DFT results

Compound  Symmetry  Functional  Average Bader volume per Cd atom [Å^3]  Average Bader volume per Se atom [Å^3]  Average Bader volume per Cl atom [Å^3]  Average Bader volume per O atom [Å^3]
monoclinic Cd3(SeO3)2Cl2  C2/m, monoclinic  r2SCAN  15.8  15.7  30.1  14.5